InBAsP (Pmn21), (100) surface, 7.4 Å film by DFT (PBEsol) → E_surf 0.66 J/m²
Al₄CuRu (I422, #97) by DFT (r2SCAN) → atomic volume 15.2 Å^3/atom